DFT results

monoclinic TaSn3S5Se3 (Pm, No. 6), lattice fixed to that of VSn3S5Se3; vdW-DF-cx; average DOS within approximately ±0.4 eV of the Fermi level: 0.203 states/eV per atom
tetragonal Co2HfGe2 (I4/mmm, No. 139); DFT-PBEsol; average DOS within approximately ±0.4 eV of the Fermi level: 0.676 states/eV per atom; maximum zone-centre vibrational frequency of the computational cell: 357.4 cm^-1
monoclinic FeTaTe3 (P2_1/m, No. 11); DFT (r2SCAN); average DOS within approximately ±0.4 eV of the Fermi level: 0.510 states/eV per atom; spin polarization around the Fermi energy: -35.41 %; largest on-site spin moment: 2.692 μB
orthorhombic Sr2Ni2SiGe5 (Amm2, No. 38); DFT (LDA); average DOS within approximately ±0.4 eV of the Fermi level: 0.347 states/eV per atom
trigonal TaWV2S8 (P3m1, No. 156); vdW-DF-cx; average DOS within approximately ±0.4 eV of the Fermi level: 0.427 states/eV per atom; spin polarization around the Fermi energy: -15.30 %; largest on-site spin moment: 0.839 μB
tetragonal BaScAs (P4/nmm, No. 129); hybrid DFT (HSE06); average DOS within approximately ±0.4 eV of the Fermi level: 0.572 states/eV per atom
monoclinic MgCdGe4 (P2/m, No. 10); PBEsol+D3(BJ); average DOS within approximately ±0.4 eV of the Fermi level: 0.273 states/eV per atom
rhombohedral ZrTi3Te8 (R-3m, No. 166); HSE06+D3(BJ) (remark: doubtful); average DOS within approximately ±0.4 eV of the Fermi level: 0.241 states/eV per atom